Calculated properties

DFT (LDA) predicts that PtTiSSe₃ (space group Pm) (+1.5% (100) biaxial strain) has a calculated band gap of 0.0 eV. DFT (LDA) gives zinc-blende titanium nitride (remark: without LO-TO splitting) a top optical phonon of 585 cm⁻¹. DFT-HSE06 gives Be₄Pb₂S₃Se₃ (space group P3m1) (at the lattice parameters of Hg₂Be₄S₃Se₃) a calculated band gap of 0.5 eV. DFT-PBEsol predicts that TiSi₄C₅ (space group I-4) has a long-wavelength refractive index (mean over directions) of 3.141. DFT-HSE06 predicts that Zn₃Cd₄S₆Se (space group R3m) (remark: without LO-TO splitting) has a top optical phonon of 332 cm⁻¹. DFT-r2SCAN predicts that Zr₂N₂S (space group I4/mmm) (remark: without LO-TO splitting) has a top optical phonon of 626 cm⁻¹. MS0 predicts that InY₂CaS (space group P4/mmm) has an energy of formation of -1.0 eV per atom. DFT-PBEsol gives HfTa2WO10 (space group P4mm) (+5.4% shear strain between [110] and [001]) an energy relative to the unstrained cell of 1.534 meV/atom and a shear stress of 0.979 GPa. DFT-HSE06 predicts that Fr2Ga2Bi2O (space group C2/m) has a mean distance from the Bi site to its 3 nearest neighbours of 2.844 Å. MACE-MPA-0 (machine-learned potential) predicts that TaTi2Ni6Al3 (space group Immm) has a bulk modulus of 167 GPa. RPA@r2SCAN predicts that InPtMg (space group I4mm) has an energy of formation of -0.6 eV per atom. DFT-HSE06 predicts that InTl₃P₂As₂ (space group C2) has an energy of formation of 0.0 eV per atom.